Computed values

[HSE06 ΔSCF on r²SCAN geometries] a-In–Ga–Zn–O with cation ratio In:Ga:Zn = 2:3:1, O atom (neighbours Ga at 1.85 Å (which has 5 O), Ga at 1.87 Å (5 O), In at 2.21 Å (5 O)), undefected host, quenched structure no. 8 (remark: not checked against measurements; a learned potential made the glass): core-electron binding energy shift ΔCEBE of O 1s from the O mean in the defect-free film = -0.11 eV
[r²SCAN ΔSCF] monoclinic ZrO2 in P21/c, C on O's site next to Ga on Zr's site, charge +3, on the O site with 3 Zr at 2.05 to 2.16 Å, atom: O with 1 C at 1.28 Å and 2 Zr at 2.17 to 2.43 Å, 1.3 Å from the defect (remark: such values missed their lab check): O 1s core-level shift relative to the same site in the perfect crystal = 3.41 eV, O 1s core-level shift with respect to the site-averaged pristine bulk value = 3.19 eV, initial-state term of ΔE_B(O 1s) (defective minus perfect crystal, same site) = 2.79 eV, screening contribution to the O 1s binding-energy shift with respect to the corresponding site in the pristine crystal = 0.62 eV